{"formula": "Ti2AlC", "sg": "#194", "case": "MAX-phase structure under uniaxial tensile stress along [0001], lateral and shear stresses relaxed to zero", "xc": "DFT-r2SCAN", "distance between the Ti-Al neighbours that the load stretches most (at 12.5% tensile strain) [Å]": 3.166, "distance between the Ti-Al neighbours that the load stretches most (at 15% tensile strain) [Å]": 3.226, "distance between the Ti-Al neighbours that the load stretches most (at 17.5% tensile strain) [Å]": 3.293, "distance between the Ti-Al neighbours that the load stretches most (at 20% tensile strain) [Å]": 3.361, "distance between the Ti-Al neighbours that the load stretches most (at 22.5% tensile strain) [Å]": 3.432, "distance between the Ti-Al neighbours that the load stretches most (at 25% tensile strain) [Å]": 3.506}